DFT results

Compound & Space group & Functional & Formation energy from the elements [eV atom⁻¹] \\
\hline
Hf$_{3}$Cu$_{4}$Sn$_{4}$ & I-42m & r²SCAN & -0.24 \\